First-principles data

one-shot HSE06 on r2SCAN+rVV10 orbitals and geometries gives a substrate-free ZrO2 film with a thickness of 6 cation layers, cut parallel to the (010) plane of the polar Pca21 crystal (c as the polar axis, adsorbate-free 2×1 supercell of area 54 Å² containing 2 Gd_Zr and 1 V_O, dopants in the second cation layer from the surface) (remark: not checked against measurements; the doped film is only metastable) a solution energy (taking up bixbyite Gd2O3 and giving off monoclinic ZrO2) of 0.008 eV per Gd.
one-shot HSE06 on r2SCAN+rVV10 orbitals and geometries gives a slab model of the monoclinic Hf0.5Zr0.5O2 (-111) surface (P21/c, free-standing, 6 cation layers) (Hf and Zr in alternate planes, with 2 H2O taken up on each face, doped with 2 Gd for Hf and 1 O vacancy per 44 Å² cell, dopants in the outermost cation layer at the face with the higher vacuum level before doping) (remark: not checked against measurements) a solution energy (taking up bixbyite Gd2O3 and giving off monoclinic HfO2) of -0.194 eV per Gd.
LDA on r2SCAN+rVV10 geometries predicts that a slab model of the monoclinic HfO2 (111) surface (P21/c, free-standing, 6 cation layers) (clean surfaces, 2 Gd substituting for Hf and 1 O vacancy per 49 Å² cell, dopants in the subsurface (second) cation layer) (remark: not checked against measurements) has a solution energy (taking up bixbyite Gd2O3 and giving off monoclinic HfO2) of 0.104 eV per Gd and a change on doping in the vacuum-level step (face near the dopants minus far face) of -0.74 eV.